First-principles data

PBEsol predicts that Rh₃Te₄ in C2/m has a mean atomic volume of 21.4 Å³/atom.
PBE+D3(BJ) gives In2SeS in P3m1 a mean atomic volume of 27.5 Å³/atom.